Calculated properties

Q: What does ωB97M(2) with measured sublimation enthalpies give for the reaction NiCp(NO)(g) + HCHO(g) → Ni(s) + 5/2 C2H2(g) + CO(g) + H2(g) + NO(g) (remark: the same calculation in ωB97M-V missed its lab check)?
A: The 298 K reaction enthalpy is 5.94 eV.

Q: What does ωB97M(2) with measured sublimation enthalpies and rev-vdW-DF2's formation energy of the solid give for the reaction Ni(EtCp)2(g) + 11/2 [AlH(CH3)2]2(g) → NiAl3(s) + 2 Al(EtCp)(CH3)2(g) + 6 Al(CH3)3(g) + 11/2 H2(g) (remark: the same calculation in ωB97M-V missed its lab check)?
A: The 298 K reaction enthalpy is 1.46 eV.

Task: estimate the ωB97M-V with measured sublimation enthalpies result for the reaction W((CH3)3CN)2(N(CH3)2)2(g) + 24 N2O(g) → W(s) + 12 CO2(g) + 15 H2(g) + 26 N2(g) (remark: this method missed its lab check).
Answer: 298 K reaction enthalpy -68.00 eV

Q: What does ωB97M(2) with measured sublimation enthalpies and rev-vdW-DF2's formation energy of the solid give for the reaction 5 Ti(CH3)2Cp2(g) + 13 SiH4(g) → Ti5Si3(s) + 10 cyclo[CH(SiH3)CHCHCHCH](g) + 5 C2H4(g) + 16 H2(g) (remark: the same calculation in ωB97M-V missed its lab check)?
A: The 298 K reaction enthalpy is 6.93 eV.

Q: What does ωB97M(2) with measured sublimation enthalpies give for the reaction Ru(PhEt)(chd)(g) + 28 H2O(g) → Ru(s) + 14 CO2(g) + 37 H2(g) (PhEt: ethylbenzene, chd: 1,3-cyclohexadiene) (remark: the same calculation in ωB97M-V missed its lab check)?
A: The 298 K reaction enthalpy is 11.32 eV.

Task: estimate the ωB97M(2) with measured sublimation enthalpies result for the reaction 1/3 AlH3(N(CH3)3)(g) + 1/3 [CuI]3(g) → Cu(s) + 1/3 AlI3(g) + 1/3 N(CH3)3(g) + 1/2 H2(g) (remark: the same calculation in ωB97M-V missed its lab check).
Answer: 298 K reaction enthalpy -0.36 eV

Q: What does ωB97M(2) with measured sublimation enthalpies and rev-vdW-DF2's formation energy of the solid give for the reaction MoF6(g) + 14 SiHCl3(g) → MoSi2(s) + 21/2 SiCl4(g) + 3/2 SiF4(g) + 7 H2(g) (remark: the same calculation in ωB97M-V missed its lab check)?
A: The 298 K reaction enthalpy is -9.50 eV.

Task: estimate the CCSD(T) with measured sublimation enthalpies result for the reaction Mo(N(CH3)2)4(g) + 2 CH3CH2I(g) → Mo(s) + HN(CH3)2(g) + 2 CH2CHI(g) + 2 C2H6(g) + 2 CH2NH(g) + NH3(g).
Answer: 298 K reaction enthalpy 0.96 eV

Q: What does ωB97M(2) with measured sublimation enthalpies and rev-vdW-DF2's formation energy of the solid give for the overall reaction 3 MoI4(g) + 13 SiCl4(g) + 8 H2(g) ⟶ Mo3Si(s) + 12 SiCl3I(g) + 16 HCl(g) (remark: the same calculation in ωB97M-V missed its lab check)?
A: The 298 K reaction enthalpy is 4.91 eV.

Task: estimate the ωB97M-V with measured sublimation enthalpies result for the reaction Pt(MeCp)(CH3)3(g) + 41/4 O2(g) → Pt(s) + 9 CO2(g) + 11/2 H2(g) + 5/2 H2O(g) (remark: this method missed its lab check).
Answer: 298 K reaction enthalpy -44.12 eV

Q: What does ωB97M(2) with measured sublimation enthalpies and rev-vdW-DF2's formation energy of the solid give for the reaction Co(acac)3(g) + 2 SiH3N(CH3)2(g) → CoSi2(s) + 9/5 CH2CCCCH2(g) + 2 CH3NCH2(g) + 6 CO(g) + 109/10 H2(g) (acac: acetylacetonate) (remark: the same calculation in ωB97M-V missed its lab check)?
A: The 298 K reaction enthalpy is 15.68 eV.

Q: What does ωB97M-V with measured sublimation enthalpies give for the reaction Ir(EtCp)(cod)(g) + 13/12 HCHO(g) → Ir(s) + 13/6 cyclo[C(CHCH3)CHCHCHCH](g) + 11/12 CH4(g) + 13/12 H2O(g) (cod: 1,5-cyclooctadiene) (remark: this method missed its lab check)?
A: The 298 K reaction enthalpy is 0.38 eV.